Computed values

PbCd2SeTe2 (Cm) (+1.5% uniaxial strain along [010], other dimensions held) was studied in r2SCAN meta-GGA (remark: without LO-TO splitting), where its highest Γ-point phonon frequency equals 176 1/cm.

Within PET-MAD-S 1.6 (machine-learned potential), PbCdSe2 (R-3m) (remark: without LO-TO splitting) is found to have a highest Γ-point phonon frequency of 155 1/cm.

Pd4PtAg4 (I4/mmm) (+2% uniaxial strain along [001]) was studied in PET-OMat-S (machine-learned potential) (remark: without LO-TO splitting), where its highest Γ-point phonon frequency equals 168 1/cm.

Ga7AlS8 (P3m1, trigonal) (uniaxial [11-20] strain of -0.5%) was studied in rVV10 (remark: without LO-TO splitting), where its highest Γ-point phonon frequency equals 437 1/cm.

Within r2SCAN meta-GGA, LiCd2GaS4 (I-42m, tetragonal) (biaxially strained by +3% in the (001) plane, cell otherwise fixed) (remark: without LO-TO splitting) is found to have a highest Γ-point phonon frequency of 320 1/cm.

Zn2GaAl (C2/m, monoclinic) (P = 8 GPa) was studied in DFT (PBEsol) (remark: without LO-TO splitting), where its highest Γ-point phonon frequency equals 303 1/cm.

NaHS (sodium hydrosulfide) (P21/m, monoclinic) was studied in HSE12 (remark: without LO-TO splitting), where its highest Γ-point phonon frequency equals 2686 1/cm.

Within r2SCAN meta-GGA, In4GeSb2S (I-42m, tetragonal) (remark: without LO-TO splitting) is found to have a highest Γ-point phonon frequency of 216 1/cm.

Al4GaSb4As (Imm2, orthorhombic) was studied in PET-MAD-S 1.6 (machine-learned potential) (remark: without LO-TO splitting), where its highest Γ-point phonon frequency equals 346 1/cm.

Sr3Ag2Sn2P4 (P-3m1, trigonal) was studied in DFT (PBEsol) (remark: without LO-TO splitting), where its highest Γ-point phonon frequency equals 284 1/cm.

TiRuNiAl (F-43m, cubic) was studied in DFT-LDA (remark: without LO-TO splitting), where its highest Γ-point phonon frequency equals 333 1/cm.

Within HSE06 hybrid DFT, Si6GeC5 (P31m, trigonal) (under +1.5% shear between [1-100] and [0001]) (remark: without LO-TO splitting) is found to have a highest Γ-point phonon frequency of 831 1/cm.